With rev-vdW-DF2, we obtain for the (11-20) surface of Hf4SbAsP2 (space group P-6m2) (9.3 Å film) (remark: doubtful: it includes the strain energy of another functional's geometry) a surface energy γ of 1.89 J m-2.
With DFT (LDA), we obtain for the XA-type CoFe2Si(110) surface (7.8 Å film) (remark: doubtful: it includes the strain energy of another functional's geometry) a surface energy γ of 2.88 J m-2.